Computed values

I4/mmm Ba2PbO4(001) on Pm-3m BaSnO3(100) was studied in r2SCAN+rVV10, where its ideal work of separation equals 2.92 J/m², its minimum atom–atom distance between film and substrate equals 2.05 angstrom and its potential step due to the interface dipole equals -2.06 eV.
Within r2SCAN+rVV10, Pnma YCuS2(001) on P63/m Si3N4(0001) is found to have an ideal work of separation of 0.799 J/m², a minimum atom–atom distance between film and substrate of 1.89 angstrom and a potential step due to the interface dipole of -1.47 eV.
a Nb(110)/TiC(100) junction, fit 2 was studied in r2SCAN+rVV10, where its ideal work of separation equals 3.86 J/m², its minimum atom–atom distance between film and substrate equals 2.17 angstrom and its contact potential difference Φ(Nb) − Φ(TiC) equals 0.0605 eV.
a δ-NbN(100)/ThIr5(10-10) junction was studied in r2SCAN+rVV10, where its ideal work of separation equals 3.02 J/m², its minimum atom–atom distance between film and substrate equals 2.10 angstrom and its contact potential difference Φ(NbN) − Φ(ThIr5) equals -2.53 eV.
a KNdS2(10-14)/tetragonal BaTiO3(110) junction, fit 2 was studied in r2SCAN+rVV10, where its ideal work of separation equals 0.785 J/m², its minimum atom–atom distance between film and substrate equals 2.34 angstrom and its potential step due to the interface dipole equals 0.173 eV.
a PdTe2(0001)/HfMo2(111) junction was studied in r2SCAN+rVV10, where its ideal work of separation equals 2.87 J/m², its minimum atom–atom distance between film and substrate equals 2.60 angstrom and its contact potential difference Φ(PdTe2) − Φ(HfMo2) equals 1.17 eV.
Within r2SCAN+rVV10, Ag(001) on Ga-ended Ti2GaC(0001) (211 MAX structure) is found to have an ideal work of separation of 2.15 J/m², a work of adhesion (limited to the metal's work of cohesion) of 2.15 J/m², a Young contact angle θY of 48.9 deg and an interfacial distance of 2.02 angstrom.
a PbS(111)/SrZn2P2(0001) junction was studied in r2SCAN+rVV10, where its ideal work of separation equals 0.500 J/m², its minimum atom–atom distance between film and substrate equals 2.45 angstrom and its potential step due to the interface dipole equals -0.843 eV.
Within r2SCAN+rVV10, an In2Se3(10-10)/Sr3SiO(100) junction is found to have an ideal work of separation of 1.67 J/m², a minimum atom–atom distance between film and substrate of 2.45 angstrom and a potential step due to the interface dipole of 2.45 eV.
a KHoS2(10-14)/SrTiO3(110) junction was studied in r2SCAN+rVV10, where its ideal work of separation equals 0.777 J/m², its minimum atom–atom distance between film and substrate equals 2.22 angstrom and its potential step due to the interface dipole equals 0.0133 eV.
Fm-3m SrS(100) on P63mc CdSe(10-10) was studied in r2SCAN+rVV10, where its ideal work of separation equals 0.459 J/m², its minimum atom–atom distance between film and substrate equals 2.64 angstrom and its potential step due to the interface dipole equals -1.86 eV.
a GdVO4(100)/Xe(111) junction was studied in r2SCAN+rVV10, where its ideal work of separation equals 0.198 J/m², its minimum atom–atom distance between film and substrate equals 3.47 angstrom and its potential step due to the interface dipole equals 0.0475 eV.
Within r2SCAN+rVV10, an Ag(111)/TiSi(110) junction is found to have an ideal work of separation of 2.06 J/m², a minimum atom–atom distance between film and substrate of 2.55 angstrom and a contact potential difference Φ(Ag) − Φ(TiSi) of 0.322 eV.
Within r2SCAN+rVV10, Fd-3m LaPt2(110) on Fd-3m YPt2(110) is found to have an ideal work of separation of 3.73 J/m², a minimum atom–atom distance between film and substrate of 2.68 angstrom and a contact potential difference Φ(LaPt2) − Φ(YPt2) of -1.83 eV.
a K(110)/MgMoN2(10-12) junction was studied in r2SCAN+rVV10 (remark: this method failed a lab check: work of separation), where its ideal work of separation equals 0.918 J/m².
a CaS(100)/Ge(100) junction, fit 2 was studied in r2SCAN+rVV10, where its ideal work of separation equals 0.596 J/m², its minimum atom–atom distance between film and substrate equals 2.46 angstrom and its potential step due to the interface dipole equals -1.33 eV.